First-principles data

Q: What does r2SCAN ΔSCF on r2SCAN+rVV10 geometries give for a Si atom (bonded to O and 3 C) of intact adsorbed SiMe3(OH) on Ru(0001)-(2×2) with 0.25 ML of O in hcp sites (coverage 0.99 per nm²) (remark: not checked against measurements)?
A: The initial-state part of the Si 2p3/2 shift (relative to Si bonded to O and 3 C in gaseous SiMe3(OH), after adding the adsorbate-free surface's work function) is 1.42 eV.